W₂MoO₉ in Cmmm, No. 65, uniaxially strained by -2.25% along [010], zero transverse strain
functional: PBEsol
average nearest-neighbor distance ⟨dNN⟩: 1.888 Å
shortest W–neighbor distance in the first coordination shell: 1.882 Å
maximum distance from W to its first-shell neighbors: 1.908 Å

MoAl in Cmmm, No. 65, fixed TaAl cell
functional: PBE
average nearest-neighbor distance ⟨dNN⟩: 2.830 Å
mean distance d_avg of the 12 nearest atoms from the Mo site: 2.884 Å

SnSc2Se4, sheet
functional: rev-vdW-DF2
average nearest-neighbor distance ⟨dNN⟩: 2.678 Å
vertical distance between the top and bottom atoms: 10.88 Å
unit-cell edge length a: 3.859 Å
mean distance d_avg of the 6 nearest atoms from the Sc site: 2.727 Å

Cu₃In₅ in Pm, No. 6, under biaxial strain of -1.5% in the (001) plane, other dimensions fixed
functional: PBEsol
average nearest-neighbor distance ⟨dNN⟩: 2.603 Å
shortest Cu–neighbor distance in the first coordination shell: 2.497 Å
maximum distance from Cu to its first-shell neighbors: 3.279 Å

BaSrTi₂O₆ in Fm3̄m, No. 225, under biaxial strain of -3% in the (111) plane, other dimensions fixed
functional: PBEsol
average nearest-neighbor distance ⟨dNN⟩: 2.086 Å
shortest Ti–neighbor distance in the first coordination shell: 1.932 Å
maximum distance from Ti to its first-shell neighbors: 1.932 Å

lonsdaleite Ge, [11̄00], [0001] shear strain component = +3%
functional: PBE
average nearest-neighbor distance ⟨dNN⟩: 2.486 Å
shortest Ge–neighbor distance in the first coordination shell: 2.483 Å
maximum distance from Ge to its first-shell neighbors: 2.508 Å

GeSi₂O₆ in C222, No. 21, under biaxial strain of +1.6% in the (001) plane, other dimensions fixed
functional: PBEsol
average nearest-neighbor distance ⟨dNN⟩: 1.638 Å
shortest Ge–neighbor distance in the first coordination shell: 1.741 Å
maximum distance from Ge to its first-shell neighbors: 1.741 Å

Sr₂Cu₃O₄Br₂ in I4/mmm, No. 139, uniaxially strained by +1% along [001], zero transverse strain
functional: PBEsol
average nearest-neighbor distance ⟨dNN⟩: 2.276 Å
shortest Sr–neighbor distance in the first coordination shell: 2.608 Å
maximum distance from Sr to its first-shell neighbors: 2.608 Å

PdNi3Si4 in Pm, +2% biaxial strain in the (100) plane, other dimensions held
functional: PBE
average nearest-neighbor distance ⟨dNN⟩: 2.346 Å
shortest Si–neighbor distance in the first coordination shell: 2.283 Å
maximum distance from Si to its first-shell neighbors: 2.814 Å

SnSb₂Se₂Te₂, two-dimensional structure, ε = +3.2% along the shortest lattice translation, zero transverse strain
functional: r2SCAN
average nearest-neighbor distance ⟨dNN⟩: 2.929 Å
vertical distance between the top and bottom atoms: 10.91 Å
shortest Sb–neighbor distance in the first coordination shell: 2.976 Å
maximum distance from Sb to its first-shell neighbors: 3.040 Å

TaNbO₄ in P2₁/c, No. 14, under biaxial strain of +3.6% in the (100) plane, other dimensions fixed
functional: r2SCAN
average nearest-neighbor distance ⟨dNN⟩: 2.076 Å
shortest Nb–neighbor distance in the first coordination shell: 2.081 Å
maximum distance from Nb to its first-shell neighbors: 2.141 Å

HfTiSi2 in P21/m, +1.12% shear strain between [010] and [100]
functional: PBE
average nearest-neighbor distance ⟨dNN⟩: 2.529 Å
shortest Si–neighbor distance in the first coordination shell: 2.412 Å
maximum distance from Si to its first-shell neighbors: 2.842 Å

Pd₇Ga₃ in C2/m, No. 12, under biaxial strain of -3% in the (001) plane, other dimensions fixed
functional: r2SCAN
average nearest-neighbor distance ⟨dNN⟩: 2.482 Å
shortest Ga–neighbor distance in the first coordination shell: 2.456 Å
maximum distance from Ga to its first-shell neighbors: 2.938 Å

wurtzite BN, uniaxially strained by +3% along [112̄0], zero transverse strain
functional: PBEsol
average nearest-neighbor distance ⟨dNN⟩: 1.563 Å
shortest B–neighbor distance in the first coordination shell: 1.563 Å
maximum distance from B to its first-shell neighbors: 1.588 Å

PdPtSi₂ in P2₁/m, No. 11, fixed PdNiSi₂ cell
functional: PBE
average nearest-neighbor distance ⟨dNN⟩: 2.393 Å
mean distance d_avg of the 10 nearest atoms from the Pt site: 2.600 Å

MoTe₂, two-dimensional structure, in-plane strain: -1%, biaxial
functional: PBE
average nearest-neighbor distance ⟨dNN⟩: 2.736 Å
vertical distance between the top and bottom atoms: 3.652 Å
shortest Mo–neighbor distance in the first coordination shell: 2.736 Å
maximum distance from Mo to its first-shell neighbors: 2.736 Å

Ta₂CrC₃ in C2/m, No. 12, fixed Ta₂WC₃ cell
functional: PBEsol
average nearest-neighbor distance ⟨dNN⟩: 2.152 Å
mean distance d_avg of the 6 nearest atoms from the Cr site: 2.172 Å

Pb₂ZrTiO₆ in Imm2, No. 44, [010], [001] shear strain component = +4.5%
functional: PBE
average nearest-neighbor distance ⟨dNN⟩: 2.053 Å
shortest Zr–neighbor distance in the first coordination shell: 2.009 Å
maximum distance from Zr to its first-shell neighbors: 2.271 Å

BiGaO3 in P63/mmc, on the lattice of LuGaO3
functional: PBE
average nearest-neighbor distance ⟨dNN⟩: 1.953 Å
mean distance d_avg of the 6 nearest atoms from the Bi site: 2.280 Å

W3S5Te, sheet, -0.75% biaxial strain in its plane
functional: PBEsol
average nearest-neighbor distance ⟨dNN⟩: 2.426 Å
vertical distance between the top and bottom atoms: 3.577 Å
shortest W–neighbor distance in the first coordination shell: 2.385 Å
maximum distance from W to its first-shell neighbors: 2.702 Å

Na₄FeO₃ in Cc, No. 9, uniaxially strained by +2% along [001], zero transverse strain
functional: r2SCAN
average nearest-neighbor distance ⟨dNN⟩: 2.082 Å
shortest Fe–neighbor distance in the first coordination shell: 1.860 Å
maximum distance from Fe to its first-shell neighbors: 1.883 Å

WS2, sheet, -0.5% biaxial strain in its plane
functional: PBEsol
average nearest-neighbor distance ⟨dNN⟩: 2.396 Å
vertical distance between the top and bottom atoms: 3.147 Å
shortest W–neighbor distance in the first coordination shell: 2.396 Å
maximum distance from W to its first-shell neighbors: 2.396 Å

AuCuMn₂Sb₂ in Cm, No. 8, uniaxially strained by +1% along [001], zero transverse strain
functional: PBE
average nearest-neighbor distance ⟨dNN⟩: 2.669 Å
shortest Mn–neighbor distance in the first coordination shell: 2.646 Å
maximum distance from Mn to its first-shell neighbors: 3.293 Å

HfSnS₂Se₂ in Pm, No. 6, under biaxial strain of +2.4% in the (100) plane, other dimensions fixed
functional: PBE+D3(BJ)
average nearest-neighbor distance ⟨dNN⟩: 2.595 Å
shortest S–neighbor distance in the first coordination shell: 2.512 Å

Ti2NbN3 in P-3m1, -1.5% biaxial strain in the (0001) plane, other dimensions held
functional: PBE
average nearest-neighbor distance ⟨dNN⟩: 2.115 Å
shortest Nb–neighbor distance in the first coordination shell: 2.185 Å
maximum distance from Nb to its first-shell neighbors: 2.185 Å

Fe₄PtNi₃ in C2/m, No. 12, under biaxial strain of +2% in the (001) plane, other dimensions fixed
functional: PBEsol
average nearest-neighbor distance ⟨dNN⟩: 2.515 Å
shortest Pt–neighbor distance in the first coordination shell: 2.572 Å
maximum distance from Pt to its first-shell neighbors: 2.591 Å

SrTiO3 in Amm2, +2% biaxial strain in the (010) plane, other dimensions held
functional: PBE
average nearest-neighbor distance ⟨dNN⟩: 2.055 Å
shortest Sr–neighbor distance in the first coordination shell: 2.673 Å
maximum distance from Sr to its first-shell neighbors: 3.051 Å

HfSn₂GeO₈ in Pmmm, No. 47, under biaxial strain of +1.6% in the (100) plane, other dimensions fixed
functional: PBEsol
average nearest-neighbor distance ⟨dNN⟩: 2.027 Å
shortest Ge–neighbor distance in the first coordination shell: 1.990 Å
maximum distance from Ge to its first-shell neighbors: 1.990 Å

ZnO in R3̄m, No. 166, fixed NiO cell
functional: PBEsol
average nearest-neighbor distance ⟨dNN⟩: 2.060 Å
mean distance d_avg of the 6 nearest atoms from the Zn site: 2.060 Å

TiSn₃S₅Se₃ in P3m1, No. 156, uniaxial strain ε = +2.4% along [11̄00]
functional: PBE+D3(BJ)
remark: doubtful: the cells may differ in a second way, such as a distortion that only some of them made, so their differences needn't come from the stated change
average nearest-neighbor distance ⟨dNN⟩: 2.571 Å

PbSi₃C₄ in Cm, No. 8, fixed SnSi₃C₄ cell
functional: PBEsol
average nearest-neighbor distance ⟨dNN⟩: 1.907 Å
mean distance d_avg of the 4 nearest atoms from the Pb site: 2.141 Å

Cd₃ZnS₄ in P4̄3m, No. 215, fixed Cd₃ZnSe₄ cell
functional: PBEsol
average nearest-neighbor distance ⟨dNN⟩: 2.522 Å
mean distance d_avg of the 4 nearest atoms from the S site: 2.588 Å